Computed values

| Compound | Symmetry | Method | Remark | Result |
|---|---|---|---|---|
| Cs$_{3}$PdAu$_{2}$Br$_{9}$ | P-3m1, trigonal | r2SCAN+rVV10 | - | ρλ product along the least favorable axis 37.9 ×10⁻¹⁶ Ω m² |
| Sb2Si3O9 | P63/m | HSE06 | - | computed bandgap energy 5.49 eV |
| PtAu$_{2}$F$_{8}$ | P2$_{1}$/c, monoclinic | r2SCAN | - | average Bader volume of Pt 12.3 Å3; average Bader volume of Au 18.5 Å3; average Bader volume of F 12.6 Å3 |
| Pb(SeH)I | P6$_{3}$mc, hexagonal | r2SCAN+rVV10 | - | EFG V$_{zz}$ (Se) 29.0 ×10²¹ V/m²; Se quadrupolar asymmetry parameter η$_{Q}$ 0.00; EFG V$_{zz}$ (I) -0.92 ×10²¹ V/m²; I quadrupolar asymmetry parameter η$_{Q}$ 0.00; abs(C$_{Q}$) for I 15.3 MHz; maximum iodine nuclear quadrupole resonance (NQR) frequency 4.59 MHz |
| K$_{3}$Ca$_{2}$H$_{7}$ | I4/mmm, tetragonal | r2SCAN | - | average volume per atom 18.8 Å³/atom |
| Na$_{3}$V(BO$_{3}$)(PO$_{4}$) | P2$_{1}$/m, monoclinic | r2SCAN+U | - | N$_{v}$ at 300 K 5e+20 cm^-3; energy separation to the next valence band of the same spin 0.09 eV; absolute VBM↑–VBM↓ separation 1.52 eV |
| AgAlSiSe$_{4}$ | I-4, tetragonal | r2SCAN+rVV10 | - | distance between the nearest silicon and selenium atoms 2.29 angstrom; distance between the nearest aluminum and selenium atoms 2.41 angstrom; distance between the nearest silver and selenium atoms 2.64 angstrom |
| Cs$_{2}$TcBrCl$_{5}$ | I4mm, tetragonal | r2SCAN+rVV10 | - | computed bandgap energy 2.12 eV |
| SrAgAu$_{2}$Ga | I-4m2, tetragonal | r2SCAN | - | Fermi-level density of states 0.32 per eV per atom |
| Tb$_{7}$NiI$_{12}$ | R-3, rhombohedral | r2SCAN+rVV10 shifted to the HSE06 gap | 4f levels left out | computed absorption onset relative to the band gap 0.23 eV; photon energy hν at the 10 per micron onset of direct absorption 0.81 eV; absorption coefficient at 589 nm from direct transitions 8.5 per μm; ideal solar cell efficiency for a 0.5 μm thick absorber with direct absorption only 4.5 % |
| La$_{3}$Mg$_{4}$Ge$_{4}$ | Immm, orthorhombic | r2SCAN | - | per-atom electron population of the occupied La(5d) states 2.3; La 5d-band center vs. E$_{F}$ (occupied states) -2.49 eV; per-atom electron population of the occupied La(4f) states 0.2; La 4f-band center vs. E$_{F}$ (occupied states) -1.55 eV; per-atom electron population of the occupied Ge(4s) states 1.5; Ge 4s-band center vs. E$_{F}$ (occupied states) -8.62 eV |
| ScTi$_{3}$Rh$_{12}$ | P4/mmm, tetragonal | r2SCAN | - | average Sc Bader charge 1.60 e; average Ti Bader charge 1.56 e; average Rh Bader charge -0.52 e |